amorphous InGaZnO4 (cooled at 270 K/ps), O atom (bonded to 2 In and 1 Ga; to 2 In, 1 Ga and 1 Zn without the defect; 2.10 Å from the defect) at interstitial H (charge +1; as a hydroxyl; nearest metals Zn at 2.5 Å, Ga at 2.6 Å, In at 2.6 Å, Zn at 2.9 Å and In at 3.1 Å); r²SCAN (remark: such values missed their lab check; a learned potential made the glass); ¹⁷O C_Q 3.86 MHz; quadrupolar asymmetry parameter η_Q 0.12